Computed values

r²SCAN gives GeIr2Sr2 [C2/c] a ΔHf of -0.56 eV atom⁻¹.

In the lab, Li4O5U (I4/m) shows a formation enthalpy of -2639.4 kJ/mol (298.15 K, solution calorimetry). r²SCAN+U predicts that Li4O5U [I4/m] has a ΔHf of -2.79 eV atom⁻¹.

r²SCAN gives Yb2MgS4 [Fd-3m] a ΔHf of -1.91 eV atom⁻¹.

PBEsol predicts that NbSiY [P4/nmm] has a ΔHf of -0.69 eV atom⁻¹.

r²SCAN+rVV10 gives Sb3TeSe3 [I-43m] a ΔHf of -0.15 eV atom⁻¹.

r²SCAN predicts that ZnIn5O8 [F-43m] has a ΔHf of -1.71 eV atom⁻¹.

r²SCAN predicts that SrNdGaO4 [I4mm] has a ΔHf of -2.96 eV atom⁻¹.

r²SCAN predicts that Ca3Co4Ge4 [I-43m] has a ΔHf of -0.44 eV atom⁻¹.